Computed values

When HgAu2SiTeSe3 (Cm) is calculated with r2SCAN+rVV10, the volume is 25.7 Å³ per atom.
We ran r²SCAN on MgAg3In3 (R-3) and found that its energy of formation is -0.09 eV per atom.
When Ba2InO3F (P4/nmm) is calculated with r2SCAN's bands fitted to HSE06's (with spin-orbit coupling), the band gap of the bands used, in HSE06 with spin-orbit coupling is 3.62 eV.
When a (111)-oriented surface of Rb2S (Pnma) is calculated with r2SCAN+rVV10, the surface energy is 0.37 J/m².
When a (001)-oriented surface of CsCoP (P4/nmm) is calculated with r2SCAN+rVV10, the work function is 2.37 eV.
When stannite-type Cu2CdSiTe4 is calculated with r2SCANh, the calculated band gap is 1.32 eV.
We ran r2SCAN+rVV10 on the (001) surface of Hg3ZnSe4 (I-42m) and found that its ionization potential is 5.53 eV.
We ran HSE on half-Heusler FeTiTe and found that its calculated least direct gap is 2.63 eV.